* Mg2CuInS4 (I-42m): DFT (PBEsol) formation energy -0.96 eV atom⁻¹
* TiAu2Cu (P4/mmm): BEEF-vdW (remark: doubtful: it includes the strain energy of another functional's geometry) formation energy -0.19 eV atom⁻¹
* Rh3Sn (P6_3/mmc, hexagonal): MACE-MPA-0 (machine-learned potential) formation energy -0.28 eV atom⁻¹
* PdAu5Cu4 (Cmmm, orthorhombic): r2SCAN+D3(BJ) formation energy -0.09 eV atom⁻¹
* Ba2MgGe2O7 (P-421m): r2SCAN meta-GGA formation energy -2.60 eV atom⁻¹
* Sc4CuAg3O8 (R-3m, rhombohedral): DFT (PBEsol) formation energy -2.35 eV atom⁻¹
* ordered In0.6Al0.4Sb (R3m, rhombohedral): WC (remark: doubtful: it includes the strain energy of another functional's geometry) formation energy -0.08 eV atom⁻¹
* Zr6Al2P (P-62m): DFT (PBEsol) formation energy -0.64 eV atom⁻¹